Calculated properties

r²SCAN predicts that Li2UMo2O10 (P-1) has a ⁷Li NQR frequency of 0.023 MHz and a ⁷Li QCC of 0.043 MHz.
r²SCAN predicts that tetragonal lithium amide has a ⁷Li NQR frequency of 0.069 MHz and a ⁷Li QCC of 0.137 MHz.